First-principles data

DFT-r2SCAN gives diffusion of interstitial B in tetragonal WSi2 [I4/mmm] (highest saddle point for 3D diffusion, B coordinated by 2 Si and 2 W, host Si displaced from lattice sites) a partial charge on boron from Bader analysis of -1.23 e and a Bader atomic volume of boron of 9.8 Å^3.

rev-vdW-DF2//r2SCAN+rVV10 predicts that the reaction O-H* + HfCp(OMe)3 → O-Hf(C5H5)(OMe)2* + MeOH (HfCp(OMe)3 = (cyclopentadienyl)trimethoxohafnium) on amorphous MoO3 with 4.1 OH per nm² (a model of molybdenum's native oxide) (1.46 nm² cell) (remark: not checked against measurements; one patch of a glass that a learned potential made) has a reaction energy from the separated reactants to the separated products of -0.88 eV and an E(separated products) − E(separated reactants), with the surface annealed of -1.09 eV.

DFT-r2SCAN predicts that Ru diffusion via vacancies in hexagonal NbB2 [P6/mmm] (on the Nb sublattice, in a pair with one Nb vacancy) has a QTAIM charge of Ru in the ground-state configuration of 0.08 e, a magnetic moment of Ru in the lowest-energy state of 0.0 Bohr magnetons, a relaxation volume Ω_rel of the lowest-energy state of -4.1 Å^3 and a shortest Ru-B distance in the lowest-energy state of 2.18 angstrom.

B3LYP-D4/C-PCM predicts that the first transition state in the aqueous cleavage of the B-O bond of B(OH)2-OSi(OH)3 (a cluster model of borosilicate glass) by HF with acetic acid (3 further explicit waters, etchant at 1 mol/L, its parts already together, associative path; at this point: B-F forms) has a length of the B–O bond to the leaving group of 1.406 angstrom, a magnitude of the imaginary vibrational frequency of 233 cm^-1, a B-F distance (forming bond) of 1.917 angstrom and an entering group–reaction centre–leaving group angle of 98 degrees.

DFT-PBEsol gives Ru self-diffusion in bulk hcp Ru (remark: the same calculation in r2SCAN missed its lab check) a migration barrier of the Ru vacancy of 2.45 eV and a migration barrier of the Ru self-interstitial of 0.00 eV.

ωB97M-V//ωB97X-D3(BJ) gives the gas-phase dissociation ZrCl3(OtBu)⁺ → ZrCl2(OtBu) + Cl⁺ (remark: not checked against measurements) a dissociation energy at 0 K of 8.06 eV.

RPBE-D3//r2SCAN+rVV10 predicts that Ta(NMe2)5 adsorbed on amorphous Si3N4 with 4.3 NH2 and 4.3 NH per nm² (molecular adsorption, coverage 0.86 nm⁻²) (remark: not checked against measurements; one small patch, and a learned potential made the glass; the surface is metastable, as it has a lower form) has a binding energy to the surface (negative if bound) of -1.04 eV.

PBEsol + Landauer transport gives S at the Σ3 (112)[1-10] CTB in BCC Mo (substitutional (Mo replaced), solute loading 2.74 atoms per nm²) (remark: the same calculation in r2SCAN missed its lab check on pure metals' clean boundaries; may not be converged) a ΔRA relative to the clean boundary of 0.216 fΩ m², a Sharvin-corrected specific resistance of 0.864 fΩ m², a mean electron reflectivity of 51.7 % and a Landauer–Büttiker conductance per unit area of 0.5984 ×10¹⁵ S/m².

ωB97M-V//ωB97X-D3(BJ) gives the gas-phase dissociative ionization e⁻ + BFCl2 → BFCl + Cl⁺ + 2 e⁻ (remark: not checked against measurements) a thermochemical reaction threshold ΔE(0 K) of 18.23 eV.

transition-state theory on ωB97M-V//PBE0-D3(BJ) gives the gas-phase reaction GeF4 + NH3 → GeF3(NH2) + HF (remark: not checked against measurements; the barrier from the reactants' complex may be much higher) a log10 k_eff (s⁻¹) per molecule at 100 Pa co-reactant pressure and 200 °C of -1.3, a log10 k_eff (s⁻¹) per molecule at 100 Pa co-reactant pressure and 300 °C of -0.5 and a log10 k_eff (s⁻¹) per molecule at 100 Pa co-reactant pressure and 400 °C of 0.0.

r2SCAN + transition-state theory gives interstitial H in amorphous Ga-Zn-O with an Ga/Zn atomic ratio of 1/2 (S4 (156-atom structural model)) (remark: a learned potential made the glass; not checked against measurements) a H/D isotope effect on diffusivity (DH/DD) at 100 °C of 2.2, a H/D isotope effect on diffusivity (DH/DD) at 200 °C of 1.7, a H/D isotope effect on diffusivity (DH/DD) at 300 °C of 1.5 and a H/D isotope effect on diffusivity (DH/DD) at 400 °C of 1.4.

r2SCAN on r2SCAN+rVV10 geometries predicts that a freestanding (101)-oriented HfO2 thin film 8 cation layers thick, cut from the ferroelectric orthorhombic Pca2_1 phase (polar axis: c, supercell: 1×2, negative-to-positive face transfer: 1 O²⁻ per 73 Å²) (remark: not checked against measurements) has an E_surf (mean of both faces) of 1.9 J/m^2, an energy with respect to the bulk monoclinic (P21/c) phase of 602.5 meV per cation, a bulk energy of the parent phase with respect to monoclinic P21/c bulk of 61.7 meV per cation, an energy of the modified slab minus that of the bare slab, per pair of charges added to the faces of -1.759 eV and a vacuum level difference between the polar faces (positive minus negative) of 0.63 eV.

DD-RSH-CAM predicts that Cu on Zn's site in wurtzite ZnO [P63mc] (remark: less sure for a partly filled d or f shell; the host's gap may be too wide; this method missed its lab check) has a (1+/0) defect level above the top of the valence band of 0.58 eV and a (1+/0) defect level below the bottom of the conduction band of 3.36 eV.

r2SCAN-D4/SMD//B3LYP-D4 predicts that the Si(OH)3-H + H2O2 reaction (Si–H oxidation, aqueous) (stepwise oxidative pathway, 1 M etchant, 3 added explicit waters) (remark: this method missed its lab check) has a ΔG of the reactant complex vs. separated reactants (25 °C) of 11.0 kJ mol⁻¹, a ΔG‡(TS1) vs. separated reactants (Si–O formation + H transfer, 25 °C) of 59.2 kJ mol⁻¹, a Gibbs free energy change for forming the intermediate adduct from the separated reactants at 25 °C of 59.0 kJ mol⁻¹, a TS2 free energy relative to the sum of the isolated reactants (H-O forms as Si-H and O-O break with H transfer, T = 25 °C) of 65.4 kJ mol⁻¹ and a relative free energy of the product complex (PC) at 25 °C, with the sum of the isolated reactants set to zero of -438.9 kJ mol⁻¹.

DFT-r2SCAN gives the Σ5 (430)/(100)[001] asymmetric tilt grain boundary in diamond-cubic Ge (remark: from thin grains and few k-points, so it can be tenths of an eV off; the two grains' band edges are offset, which narrows the gap) a highest occupied state energy referenced to the bulk valence-band maximum of -0.17 eV and a lowest empty level relative to the bottom of the bulk conduction band of 0.23 eV.

rev-vdW-DF2 gives Al(CH3CH(CH2)CH3)2Cp adsorbed on Al-terminated Al3Ti(110) a ΔE_ZPE,ads of 0.01 eV, a net charge of the adsorbed species by Bader analysis of -0.09 e, an adsorption-induced work function change at a coverage of one adsorbate per 1.87 nm² of -0.61 eV and a maximum harmonic vibrational wavenumber of the adsorbate of 3134 cm^-1.

DFT (LDA) predicts that wurtzite GaN with La on 33.3% of the cation sites ((0001) film at 0% biaxial strain, one quasi-random Ga32La16N48 cell) (remark: not checked against measurements) has a lattice constant a of 3.394 angstrom and a c-axis lattice parameter of 5.466 angstrom.

a collision-limit estimate on ωB97M(2)//PBE0-D3(BJ) gives the gas-phase reaction CHCl3 → CCl3 + H (remark: not checked against measurements) an upper limit of log10 k∞ (k∞ in s⁻¹) at 200 °C of -26.2, an upper limit of log10 k∞ (k∞ in s⁻¹) at 300 °C of -18.7 and an upper limit of log10 k∞ (k∞ in s⁻¹) at 400 °C of -13.3.

r2SCAN+rVV10 predicts that AlMe3 adsorbed on bare β-Ga2O3(010) (coverage 0.73 per nm², intact) (remark: partly dissociated, with a bond stretched by over 18%; the surface is metastable, as it has a lower form; at best metastable, as a reacted form is lower in r2SCAN+rVV10) has a shortest bond from adsorbate C to surface Ga of 2.02 angstrom, a shortest bond from adsorbate Al to surface O of 1.76 angstrom, a largest Δr(Al–C) upon adsorption of 0.478 angstrom and a largest Δr(C–H) upon adsorption of 0.012 angstrom.

LAK + Boltzmann transport with a constant mean free path predicts that hexagonal RuZrSi [P-62m] (at the r2SCAN equilibrium geometry) (remark: the same calculation in r2SCAN missed its lab check; so anisotropic that a polycrystal's value can lie far from the mean) has an apparent carrier density 1/(e·abs(⟨RH⟩)) at 295 K of 1.81 ×10²² cm⁻³ and a Hall mobility per nm of mean free path at 295 K of 2.28 cm² V⁻¹ s⁻¹.

ωB97M-V//ωB97X-D3(BJ) predicts that the splitting of a free CF3CH2 molecule into neutral CF3CH and H fragments (parent molecule: 2,2,2-trifluoroethyl radical) (remark: not checked against measurements) has a bond strength (BDE, 0 K) of 4.80 eV.

DFT-r2SCAN gives a Zn atom (bonded to 4 O at 1.97 to 2.07 Å) in amorphous In-Ga-Zn-O (In:Ga:Zn = 4:2:3) (pristine structure from quench run 5) (remark: such values missed their lab check; a learned potential made the glass) a nuclear quadrupole coupling constant C_Q of ⁶⁷Zn of -10.1 MHz and a ηQ of 0.71.

DFT (LDA) gives Ca-doped tetragonal (P42/nmc) Hf0.5Zr0.5O2 with Ca on 3.12% of cation sites and compensating vacancies on 1.56% of O sites (coherent with the (111) plane of the polar phase at -3% biaxial strain, in its own most stable orientation, one SQS supercell (Zr16Hf15CaO63)) (remark: not checked against measurements; the tetragonal cell is distorted, and is tetragonal only on average) a smallest pseudocubic lattice constant of 5.076 angstrom, a median of the three pseudocubic lattice parameters of 5.085 angstrom and a longest pseudocubic lattice constant of 5.192 angstrom.

scalar-relativistic r2SCAN predicts that the Ca + Fe system (two neutral atoms in free space) (lowest-energy electronic state found) has a HOMO energy at 1.1 Å of -3.95 eV, a HOMO energy at 1.2 Å of -3.02 eV, a HOMO energy at 1.3 Å of -2.40 eV, a HOMO energy at 1.4 Å of -2.96 eV, a HOMO energy at 1.5 Å of -3.09 eV and a HOMO energy at 1.6 Å of -3.31 eV.